Calculated properties

surface-bound SiCl3I on (10-11)-oriented hexagonal MoSi2 with silicon termination / rev-vdW-DF2 (remark: this method missed its lab check on binding energies) / Gibbs free energy change on adsorption (harmonic) at 200 °C and 10 Pa 0.74 eV / Gibbs free energy change on adsorption (harmonic) at 300 °C and 10 Pa 1.00 eV / Gibbs free energy change on adsorption (harmonic) at 400 °C and 10 Pa 1.25 eV
AlH2I adsorbed on the Al-terminated RuAl(100) surface / r2SCAN+rVV10//rev-vdW-DF2 (remark: the same calculation in rev-vdW-DF2 missed its lab check on binding energies) / Gibbs free energy change on adsorption (harmonic) at 200 °C and 10 Pa -1.47 eV / Gibbs free energy change on adsorption (harmonic) at 300 °C and 10 Pa -1.19 eV / Gibbs free energy change on adsorption (harmonic) at 400 °C and 10 Pa -0.92 eV
AlCpCl2 adsorbed on Al/Sc-terminated Al3Sc(111) / RPBE//rev-vdW-DF2 (remark: the same calculation in rev-vdW-DF2 missed its lab check on binding energies; some starts fell apart, so it may be short-lived) / Gibbs free energy change on adsorption (harmonic) at 200 °C and 10 Pa 0.72 eV / Gibbs free energy change on adsorption (harmonic) at 300 °C and 10 Pa 0.98 eV / Gibbs free energy change on adsorption (harmonic) at 400 °C and 10 Pa 1.24 eV
HCHO adsorbed on the Si-terminated Mo3Si(110) surface / r2SCAN+rVV10//rev-vdW-DF2 (remark: the same calculation in rev-vdW-DF2 missed its lab check on binding energies) / Gibbs free energy change on adsorption (harmonic) at 200 °C and 10 Pa -0.09 eV / Gibbs free energy change on adsorption (harmonic) at 300 °C and 10 Pa 0.17 eV / Gibbs free energy change on adsorption (harmonic) at 400 °C and 10 Pa 0.42 eV
N2 adsorbed on the Al-terminated (110) surface of γ-TiAl / r2SCAN+rVV10//rev-vdW-DF2 (remark: the same calculation in rev-vdW-DF2 missed its lab check on binding energies; the slab's lower magnetic state isn't used) / Gibbs free energy change on adsorption (harmonic) at 200 °C and 10 Pa -0.03 eV / Gibbs free energy change on adsorption (harmonic) at 300 °C and 10 Pa 0.22 eV / Gibbs free energy change on adsorption (harmonic) at 400 °C and 10 Pa 0.47 eV
Al(2,4-pentanedionato)(CH3)2 adsorbed on the (321) face of Mo, acac: acetylacetonate / optB88-vdW//rev-vdW-DF2 (remark: the same calculation in rev-vdW-DF2 missed its lab check on binding energies; some starts fell apart, so it may be short-lived) / Gibbs free energy change on adsorption (harmonic) at 200 °C and 10 Pa -1.92 eV / Gibbs free energy change on adsorption (harmonic) at 300 °C and 10 Pa -1.59 eV / Gibbs free energy change on adsorption (harmonic) at 400 °C and 10 Pa -1.26 eV
CH3Cl adsorbed on C49 TiSi2(021) with Si termination (a < c < b setting) / r2SCAN+rVV10//rev-vdW-DF2 (remark: the same calculation in rev-vdW-DF2 missed its lab check on binding energies) / Gibbs free energy change on adsorption (harmonic) at 200 °C and 10 Pa 0.71 eV / Gibbs free energy change on adsorption (harmonic) at 300 °C and 10 Pa 0.91 eV / Gibbs free energy change on adsorption (harmonic) at 400 °C and 10 Pa 1.10 eV
CH3Cl adsorbed on the Si-terminated NiSi2(111) surface / optB88-vdW//rev-vdW-DF2 (remark: the same calculation in rev-vdW-DF2 missed its lab check on binding energies) / Gibbs free energy change on adsorption (harmonic) at 200 °C and 10 Pa 0.70 eV / Gibbs free energy change on adsorption (harmonic) at 300 °C and 10 Pa 0.89 eV / Gibbs free energy change on adsorption (harmonic) at 400 °C and 10 Pa 1.08 eV
MoI3 adsorbed on Mo/N-terminated β-Mo2N(001) / optB88-vdW//rev-vdW-DF2 (remark: the same calculation in rev-vdW-DF2 missed its lab check on binding energies; some starts fell apart, so it may be short-lived) / Gibbs free energy change on adsorption (harmonic) at 200 °C and 10 Pa -4.18 eV / Gibbs free energy change on adsorption (harmonic) at 300 °C and 10 Pa -3.89 eV / Gibbs free energy change on adsorption (harmonic) at 400 °C and 10 Pa -3.61 eV
O2 adsorbate on the Hf/N-terminated HfN(100) facet / RPBE//rev-vdW-DF2 (remark: the same calculation in rev-vdW-DF2 missed its lab check on binding energies; the program warned about an electronic state) / Gibbs free energy change on adsorption (harmonic) at 200 °C and 10 Pa -2.37 eV / Gibbs free energy change on adsorption (harmonic) at 300 °C and 10 Pa -2.12 eV / Gibbs free energy change on adsorption (harmonic) at 400 °C and 10 Pa -1.87 eV
(CH3)2NNH2 on Ru(0001) / rev-vdW-DF2 (remark: this method missed its lab check on binding energies) / Gibbs free energy change on adsorption (harmonic) at 200 °C and 10 Pa -0.43 eV / Gibbs free energy change on adsorption (harmonic) at 300 °C and 10 Pa -0.16 eV / Gibbs free energy change on adsorption (harmonic) at 400 °C and 10 Pa 0.11 eV
HiPr-amd adsorbed on Si-terminated CoSi2(111), HiPr-amd: N,N'-diisopropylacetamidine / optB88-vdW//rev-vdW-DF2 (remark: the same calculation in rev-vdW-DF2 missed its lab check on binding energies) / Gibbs free energy change on adsorption (harmonic) at 200 °C and 10 Pa -0.14 eV / Gibbs free energy change on adsorption (harmonic) at 300 °C and 10 Pa 0.17 eV / Gibbs free energy change on adsorption (harmonic) at 400 °C and 10 Pa 0.47 eV
AlH(CH3)Br adsorbed on the Al-terminated Al3Ta(110) surface / RPBE//rev-vdW-DF2 (remark: the same calculation in rev-vdW-DF2 missed its lab check on binding energies) / Gibbs free energy change on adsorption (harmonic) at 200 °C and 10 Pa 0.00 eV / Gibbs free energy change on adsorption (harmonic) at 300 °C and 10 Pa 0.27 eV / Gibbs free energy change on adsorption (harmonic) at 400 °C and 10 Pa 0.55 eV
CH2NH on Co(0001) / optB88-vdW//rev-vdW-DF2 (remark: the same calculation in rev-vdW-DF2 missed its lab check on binding energies) / Gibbs free energy change on adsorption (harmonic) at 200 °C and 10 Pa -0.11 eV / Gibbs free energy change on adsorption (harmonic) at 300 °C and 10 Pa 0.15 eV / Gibbs free energy change on adsorption (harmonic) at 400 °C and 10 Pa 0.42 eV
CH2CHOH adsorbed on Pt(111) / RPBE//rev-vdW-DF2 (remark: the same calculation in rev-vdW-DF2 missed its lab check on binding energies) / Gibbs free energy change on adsorption (harmonic) at 200 °C and 10 Pa 0.73 eV / Gibbs free energy change on adsorption (harmonic) at 300 °C and 10 Pa 0.99 eV / Gibbs free energy change on adsorption (harmonic) at 400 °C and 10 Pa 1.26 eV
CO on W(110) / rev-vdW-DF2 (remark: this method missed its lab check on binding energies) / Gibbs free energy change on adsorption (harmonic) at 200 °C and 10 Pa -0.87 eV / Gibbs free energy change on adsorption (harmonic) at 300 °C and 10 Pa -0.63 eV / Gibbs free energy change on adsorption (harmonic) at 400 °C and 10 Pa -0.39 eV
HCN adsorbed on Co/Si-terminated CoSi(100) / rev-vdW-DF2 (remark: this method missed its lab check on binding energies) / Gibbs free energy change on adsorption (harmonic) at 200 °C and 10 Pa -0.05 eV / Gibbs free energy change on adsorption (harmonic) at 300 °C and 10 Pa 0.19 eV / Gibbs free energy change on adsorption (harmonic) at 400 °C and 10 Pa 0.44 eV
Ni(iPr-dad)2 adsorbed on Ni(111), iPr-dad: 1,4-diisopropyl-1,4-diazabutadiene / optB88-vdW//rev-vdW-DF2 (remark: the same calculation in rev-vdW-DF2 missed its lab check on binding energies) / Gibbs free energy change on adsorption (harmonic) at 200 °C and 10 Pa -0.71 eV / Gibbs free energy change on adsorption (harmonic) at 300 °C and 10 Pa -0.37 eV / Gibbs free energy change on adsorption (harmonic) at 400 °C and 10 Pa -0.04 eV
atomic Cl adsorbed on Si-terminated tetragonal WSi2(112) / rev-vdW-DF2 (remark: this method missed its lab check on binding energies) / Gibbs free energy change on adsorption (harmonic) at 200 °C and 10 Pa -2.84 eV / Gibbs free energy change on adsorption (harmonic) at 300 °C and 10 Pa -2.64 eV / Gibbs free energy change on adsorption (harmonic) at 400 °C and 10 Pa -2.44 eV
SiF4 on Si-terminated RhSi(011) (MnP prototype, axes b < a < c) / r2SCAN+rVV10//rev-vdW-DF2 (remark: the same calculation in rev-vdW-DF2 missed its lab check on binding energies) / Gibbs free energy change on adsorption (harmonic) at 200 °C and 10 Pa 0.77 eV / Gibbs free energy change on adsorption (harmonic) at 300 °C and 10 Pa 0.98 eV / Gibbs free energy change on adsorption (harmonic) at 400 °C and 10 Pa 1.18 eV
Ni(CO)4 adsorbed on δ-Ni2Si(100) (b < a < c setting) with Ni termination / r2SCAN+rVV10//rev-vdW-DF2 (remark: the same calculation in rev-vdW-DF2 missed its lab check on binding energies; some starts fell apart, so it may be short-lived) / Gibbs free energy change on adsorption (harmonic) at 200 °C and 10 Pa -0.92 eV / Gibbs free energy change on adsorption (harmonic) at 300 °C and 10 Pa -0.66 eV / Gibbs free energy change on adsorption (harmonic) at 400 °C and 10 Pa -0.40 eV
Ti(N(CH3)2)3Cp adsorbed on N/Ti-terminated TiN(100) / r2SCAN+rVV10//rev-vdW-DF2 (remark: the same calculation in rev-vdW-DF2 missed its lab check on binding energies) / Gibbs free energy change on adsorption (harmonic) at 200 °C and 10 Pa 0.39 eV / Gibbs free energy change on adsorption (harmonic) at 300 °C and 10 Pa 0.70 eV / Gibbs free energy change on adsorption (harmonic) at 400 °C and 10 Pa 1.00 eV
Al(CH3CH(CH2)CH3)2(iPr-amd) adsorbed on Al/Ni-terminated NiAl(110), iPr-amd: N,N'-diisopropylacetamidinate / optB88-vdW//rev-vdW-DF2 (remark: the same calculation in rev-vdW-DF2 missed its lab check on binding energies) / Gibbs free energy change on adsorption (harmonic) at 200 °C and 10 Pa 0.14 eV / Gibbs free energy change on adsorption (harmonic) at 300 °C and 10 Pa 0.45 eV / Gibbs free energy change on adsorption (harmonic) at 400 °C and 10 Pa 0.75 eV
HCl adsorbed on the Al-terminated Al3Ti(110) surface / optB88-vdW//rev-vdW-DF2 (remark: the same calculation in rev-vdW-DF2 missed its lab check on binding energies) / Gibbs free energy change on adsorption (harmonic) at 200 °C and 10 Pa 0.65 eV / Gibbs free energy change on adsorption (harmonic) at 300 °C and 10 Pa 0.84 eV / Gibbs free energy change on adsorption (harmonic) at 400 °C and 10 Pa 1.02 eV